Calculated properties

According to DFT-PBEsol, FeIr2Pt (space group I-4m2, tetragonal) has a polycrystalline P-wave velocity of 5.068 km/s, an isotropic aggregate VS of 2.808 km/s and an elastic Debye temperature θD of 389.2 K.

According to PBEsol+D3(BJ), zincblende aluminum monophosphide has a polycrystalline P-wave velocity of 7.949 km/s, an isotropic aggregate VS of 4.351 km/s and an elastic Debye temperature θD of 532.3 K. Measurements on it find a Debye temperature of 687 K (300 K).

According to DFT-PBEsol, Co5NiGa6 (space group Cmmm, orthorhombic) has a polycrystalline P-wave velocity of 5.369 km/s, an isotropic aggregate VS of 2.437 km/s and an elastic Debye temperature θD of 361.8 K.

At the DFT-PBEsol level, Sr4Cu3AgZn2 (space group Cm, monoclinic) shows a polycrystalline P-wave velocity of 3.394 km/s, an isotropic aggregate VS of 1.821 km/s and an elastic Debye temperature θD of 209.4 K.

At the PET-OMat-S (machine-learned potential) level, rocksalt cobalt monocarbide shows a polycrystalline P-wave velocity of 7.547 km/s, an isotropic aggregate VS of 3.082 km/s and an elastic Debye temperature θD of 518.9 K.

At the DFT-PBEsol level, ZrTiTaGe2 (space group Cmmm, orthorhombic) shows a polycrystalline P-wave velocity of 5.631 km/s, an isotropic aggregate VS of 3.260 km/s and an elastic Debye temperature θD of 420.1 K.

According to DFT-PBEsol, Ga2Al2PSb3 (space group Cm, monoclinic) has a polycrystalline P-wave velocity of 4.735 km/s, an isotropic aggregate VS of 2.686 km/s and an elastic Debye temperature θD of 298.2 K.

At the DFT-PBEsol level, Hf2Zr4CO2 (space group C2/m, monoclinic) shows a polycrystalline P-wave velocity of 5.488 km/s, an isotropic aggregate VS of 2.853 km/s and an elastic Debye temperature θD of 380.3 K.

At the SevenNet-0 (machine-learned potential) level, rock-salt BaO (space group Fm-3m) shows a polycrystalline P-wave velocity of 4.378 km/s, an isotropic aggregate VS of 2.328 km/s and an elastic Debye temperature θD of 276.3 K. Measurements on it find a longitudinal speed of sound of 4.489 km/s (rock salt, 280 K, adiabatic, Hill average of single-crystal constants, ultrasonic pulse), a transverse speed of sound of 2.43 km/s (rock salt, polycrystal) and a Debye temperature of 291.6 K (rock salt, 298 K, from elastic constants, Hill average of single-crystal constants).

At the DFT-PBEsol level, FeCoNi4 (space group Pmm2, orthorhombic) shows a polycrystalline P-wave velocity of 6.374 km/s, an isotropic aggregate VS of 3.469 km/s and an elastic Debye temperature θD of 525.4 K.

According to DFT-PBEsol, FrCs3CuBr3 (space group Amm2, orthorhombic) has a polycrystalline P-wave velocity of 2.074 km/s, an isotropic aggregate VS of 1.115 km/s and an elastic Debye temperature θD of 102.5 K.

According to DFT-PBEsol, MoCo2Ni (space group I-4m2, tetragonal) has a polycrystalline P-wave velocity of 6.629 km/s, an isotropic aggregate VS of 3.565 km/s and an elastic Debye temperature θD of 528.1 K.

According to DFT (r2SCAN), Mg15Rh3Cu2Hg (space group C2/m, monoclinic) has a polycrystalline P-wave velocity of 4.759 km/s, an isotropic aggregate VS of 2.454 km/s and an elastic Debye temperature θD of 305.1 K.

According to DFT-PBEsol, FePt2Ni8 (space group C2/m) has a polycrystalline P-wave velocity of 5.504 km/s, an isotropic aggregate VS of 2.857 km/s and an elastic Debye temperature θD of 422.9 K.

According to DFT-PBEsol, Ag2RhAu (space group Cmmm, orthorhombic) has a polycrystalline P-wave velocity of 4.063 km/s, an isotropic aggregate VS of 1.816 km/s and an elastic Debye temperature θD of 242.6 K.

At the DFT-PBEsol level, Sc6As2Se3S (space group C2) shows a polycrystalline P-wave velocity of 5.786 km/s, an isotropic aggregate VS of 3.321 km/s and an elastic Debye temperature θD of 409.6 K.

According to GAM, Be3CuS4 (space group P-43m, cubic) has a polycrystalline P-wave velocity of 6.407 km/s, an isotropic aggregate VS of 3.096 km/s and an elastic Debye temperature θD of 412.6 K.

According to DFT-PBEsol, BeZn3Te3S (space group R3m) has a polycrystalline P-wave velocity of 4.242 km/s, an isotropic aggregate VS of 2.324 km/s and an elastic Debye temperature θD of 267.0 K.

At the DFT-PBEsol level, Hf4PdPtNi2Si4 (space group Pm) shows a polycrystalline P-wave velocity of 5.129 km/s, an isotropic aggregate VS of 2.748 km/s and an elastic Debye temperature θD of 355.6 K.

According to DFT-PBEsol, Ta3Mo3C5N (space group P2, monoclinic) has a polycrystalline P-wave velocity of 7.268 km/s, an isotropic aggregate VS of 4.202 km/s and an elastic Debye temperature θD of 631.7 K.

According to EAM (force field), TiCu5 (space group F-43m, cubic) has a polycrystalline P-wave velocity of 4.704 km/s, an isotropic aggregate VS of 2.495 km/s and an elastic Debye temperature θD of 351.9 K.

At the DFT (r2SCAN) level, Li4Sr2AsPH2 (space group Amm2) shows a polycrystalline P-wave velocity of 5.229 km/s, an isotropic aggregate VS of 3.244 km/s and an elastic Debye temperature θD of 415.6 K.

According to DFT-PBEsol, ordered Cr3Sn0.75Si0.25 (space group Fm-3, cubic) has a polycrystalline P-wave velocity of 6.630 km/s, an isotropic aggregate VS of 3.623 km/s and an elastic Debye temperature θD of 514.6 K.

At the MACE-MPA-0 (machine-learned potential) level, Sn5SiGe8 (space group Cm, monoclinic) shows a polycrystalline P-wave velocity of 3.920 km/s, an isotropic aggregate VS of 2.011 km/s and an elastic Debye temperature θD of 223.9 K.